DFT results

[HSE06 ΔSCF on r²SCAN+rVV10 geometries] hydroxylated m-HfO2(-111) slab with 2.3 singly coordinated and 2.3 bridge-bonded OH groups per nm² of surface, Cr atom (bonded to 6 C) of intact adsorbed Cr(CO)6, adsorbed at a surface density of 0.76 × 10¹⁴ per cm² (remark: its lab check passed, but had no case like this; its calibration, in a metal, may not carry over; a bond of the surface opens; less sure for a transition metal in a compound): core-level Cr 2p3/2 binding energy (from the vacuum level of the adsorbate-free surface, calibrated to one measured line) = 580.05 eV